Computed values

compound, space group, method, result
BaCu2In5, Immm, DFT-r2SCAN, Ba 5p orbital occupancy per atom 6.0; occupied Ba 5p band centre relative to EF -13.96 eV; Cu 3d orbital occupancy per atom 9.7; occupied Cu 3d band centre relative to EF -3.38 eV; In 5s orbital occupancy per atom 1.2; occupied In 5s band centre relative to EF -5.52 eV
NiPt3, R-3m, DFT-r2SCAN, Ni magnetic moment 1.12 μB
orthorhombic KUO3Br, "Cmcm, #63", DFT-r2SCAN, density of states effective mass for electrons 20 m_e; NC (300 K) 2.3e+21 cm^-3; E_CB2 − E_CB1 0.00 eV; mh* 3.2 m_e; hole DOS mass mdh 4.5 m_e; valence band effective density of states Nv at room temperature 2.4e+20 cm^-3
tetragonal Ni5GaTe2, "I4/mmm, #139", r2SCAN+rVV10, heat of formation -0.28 eV per atom
monoclinic Sr2AlPaO6, "P21/c, #14", DFT-r2SCAN, mean Bader charge on strontium atoms 1.62 e; mean Bader charge on aluminum atoms 2.59 e; mean Bader charge on protactinium atoms 2.85 e; mean Bader charge on oxygen atoms -1.44 e
monoclinic Ba19In9N9, "C2/m, #12", r2SCAN+rVV10, average volume of barium atoms by Bader partitioning 30.1 Å^3; average volume of indium atoms by Bader partitioning 42.6 Å^3; average volume of nitrogen atoms by Bader partitioning 19.5 Å^3
rhombohedral ZnMnIn2O6, "R3, #146", r2SCAN+U, Zn 3d orbital occupancy per atom 9.9; occupied Zn 3d band center relative to the valence band maximum -4.33 eV; Mn 3d orbital occupancy per atom 4.8; occupied Mn 3d band center relative to the valence band maximum -3.65 eV; In 5s orbital occupancy per atom 0.5; occupied In 5s band center relative to the valence band maximum -4.77 eV
hexagonal Mg3VH7, "P63/mmc, #194", DFT-HSE06, calculated single-spin-channel band gap 3.52 eV